First-principles data

* Ba2SrZr3O9 (space group P63/mmc): DFT-PBEsol hole conductivity effective mass (directional harmonic mean) 1.617 m₀, highest Gamma-point phonon wavenumber of the calculated cell 837.6 cm-1
* AcAgOSe (space group P4/nmm), +0.5% biaxial strain in the (110) plane: DFT (r2SCAN) atomic volume 22 Å^3/atom
* Re$_{3}$Si$_{4}$ (space group I4/mmm), at 16 GPa: DFT (r2SCAN) frequency of the lowest Γ-point optical mode (negative values denote imaginary frequencies) 80.87 cm-1
* CuAl3As2S2 (space group P-4m2): HISS calculated minimum direct energy gap 2.687 eV
* Ag8Al (space group I4/mmm), -3% biaxial strain in the (110) plane: rev-vdW-DF2 DOS within ~0.2 eV of E$_{F}$ 0.275 states/eV per atom
* TlCdFBr2 (space group P21/m), +1% biaxial strain in the (001) plane, other dimensions held: r2SCAN+rVV10 frequency of the lowest Γ-point optical mode (negative values denote imaginary frequencies) 35.05 cm-1
* Sr$_{2}$ZrAlO$_{6}$ (space group Fm-3m): SCAN atomic volume 12 Å^3/atom
* Cs$_{5}$AgCl$_{4}$ (space group I4/mmm), +1.6% uniaxial strain along [001], other dimensions held: hybrid DFT (HSE06) mean NN distance 3.541 Å, min. Ag–1NN distance 3.586 Å, maximum first-shell Ag–neighbour separation r$_{max}$ 3.853 Å